Computed values

When F diffusion along the Σ11 (332)[1-10] symmetric tilt grain boundary in bcc W is calculated with DFT (r2SCAN) (remark: this method missed its lab check), the segregation energy, E_seg, with respect to the most stable bulk site in W (negative for attraction) is -3.09 eV.